Simulation summary

According to B2GP-PLYP-D3(BJ)//ωB97X-D3(BJ), gaseous Rh(OH)2 (name: dihydroxorhodium) (remark: the doublet is spin-contaminated, so the true gap may differ much) has an electronic energy of the doublet relative to the quartet of 0.33 eV.

At the harmonic transition-state theory on rev-vdW-DF2 level, CH2CH* dissociation into CH2* and CH* on Ir(111) (remark: this method missed its lab check on barriers) shows a log10 of the forward rate constant in s⁻¹ (200 °C) of 1.6, a log10 of the forward rate constant in s⁻¹ (300 °C) of 3.7, a log10 of the forward rate constant in s⁻¹ (400 °C) of 5.2 and a log10 of the backward rate constant in s⁻¹ (300 °C, per site at unit coverages) of 0.8.

According to harmonic transition-state theory on RPBE//rev-vdW-DF2, the reaction N2H4* + F* → NH2NH* + HF* on N/Ti-terminated TiN(100) (remark: freeing the products takes more than this barrier; only an estimate, as no saddle converged; a reactant or product has no intact minimum) has a log10 of the forward rate constant in s⁻¹ (200 °C, per site at unit coverages) of 0.8, a log10 of the forward rate constant in s⁻¹ (300 °C, per site at unit coverages) of 3.0 and a log10 of the forward rate constant in s⁻¹ (400 °C, per site at unit coverages) of 4.6.

According to LAK on r2SCAN geometries, Sn-doped InAs (F-43m, 6.25% of In sites substituted, 1.1×10²¹ cm⁻³) (neutral dopant repeated periodically, cell clamped at the dopant-free r2SCAN+rVV10 lattice, SO coupling ignored) (remark: not checked against measurements; the sampled k-points may miss some valleys) has a Fermi level above the conduction band edge of 1.228 eV.